Simulation summary

hybrid DFT (HSE06) gives a (11-20)-oriented surface of Y2CS (P63/mmc) (7.3 Å thick) a calculated minimum direct energy gap of 1.756 eV.
DFT (r2SCAN) predicts that ZnMg4STe2Se2 (P1) has an average bond length from Te to its 4 closest atoms of 2.753 Å.
DFT (LDA) predicts that a (100)-oriented surface of AgRb2Cl7 (C2/m) (10.0 Å thick) has an ionization energy of 6.01 eV.
DFT (r2SCAN) predicts that a two-dimensional structure of NbS2H has an ionization energy of 6.94 eV.
DFT (r2SCAN) predicts that the (10-10) surface of CoAg (P-3m1) (9.3 Å film) has a surface energy σ of 0.95 J/m².
rev-vdW-DF2 predicts that Cd substituting for Ag in Ca3Ag2Zn (C2/m) (1 in 8) has a D(E) averaged from about 0.4 eV below to about 0.4 eV above EF of 0.699 states/eV per atom.
DFT-PBEsol gives Zr on the Al site in Al2Pd (Fm-3m) (on 1 of 16 sublattice sites) a ΔE_sub of 0.77 eV.
mBEEF predicts that a neutral H vacancy (2-fold site) in Ba2CdH6 (I4/mmm) (36-atom cell) has a maximum site-projected spin moment of 0.050 μB.
rMS-RPBEl predicts that a neutral P monovacancy in Al7P2As5 (Imm2) (calculated in a cell of 28 atoms) has a M_tot per cell of 1.002 μB and a maximum site-projected spin moment of 0.068 μB.
DFT (r2SCAN) predicts that MoWTa2N4 (P3m1) has a D(E) averaged from about 0.4 eV below to about 0.4 eV above EF of 0.293 states/eV per atom.
r2SCAN+rVV10 predicts that TiNi (Pnma) has a D(E) averaged from about 0.2 eV below to about 0.2 eV above EF of 0.744 states/eV per atom.
DFT-PBEsol gives a (110)-oriented surface of CuScSrTe3 (Cmcm) (8.0 Å thick) a calculated minimum direct energy gap of 1.244 eV.
DFT (r2SCAN) predicts that InAgSr3 (Cmcm) has a volume of 36.5 Å^3/atom.
DFT (r2SCAN) predicts that Co5RhRu3 (Fmm2) has a formation energy of 0.15 eV atom⁻¹.
DFT (r2SCAN) predicts that GaAgTe2 (R3m) (remark: doubtful: the average over energy may be far from the value at the Fermi level itself, and can even change the other way) has a D(E) averaged from about 0.4 eV below to about 0.4 eV above EF of 0.231 states/eV per atom.
r2SCAN+rVV10 predicts that Al4Te4BrClI2 (P1) (remark: doubtful: it includes the strain energy of another functional's geometry) has a formation energy of -0.88 eV atom⁻¹.
DFT-PBEsol gives Ga3Al2N3As2 (C2) a ΔE_mix vs. C2 Ga5N3As2 and C2 Al5N3As2 of 23.83 meV atom⁻¹ and a direction-averaged hole mass mh (harmonic mean) of 1.258 m₀.
hybrid DFT (HSE06) gives TaW5Au2 (P-4m2) a calculated energy gap of 0.00 eV.
optPBE-vdW predicts that a (001)-oriented surface of Ga2Zn2Hf (Cmcm) (7.7 Å thick) has a work function of 4.46 eV.
vdW-DF-cx gives BaCaPdO3 (C2/c) a volume of 15.4 Å^3/atom.
DFT (r2SCAN) predicts that a (100)-oriented surface of PdTa3 (Cmmm) (3.4 Å thick) has a ⟨dNN⟩ of 2.638 Å, a z_max − z_min of the slab's atomic positions of 2.192 Å and a shortest interatomic distance d_min of 2.529 Å.
hybrid DFT (HSE06) predicts that Bi on the Pt site in Al3Pt2 (P-3m1) (on 1 of 12 sublattice sites) (remark: doubtful: it includes the strain energy of another functional's geometry) has a ΔE_sub of 5.59 eV.
hybrid DFT (HSE06) predicts that GaAlCu4Ni6 (C2/m) (remark: doubtful: the cell and its end members may not have kept one structure) has a ΔE_mix vs. P-3m1 Ni3Cu2Ga and P-3m1 Ni3Cu2Al of -0.135 meV atom⁻¹.
r2SCAN+D3(BJ) gives Rh on the Mg site in chalcopyrite MgSiP2 (on 1 of 16 sublattice sites) a M_tot per cell of 1 μB and a maximum site-projected spin moment of 0.402 μB.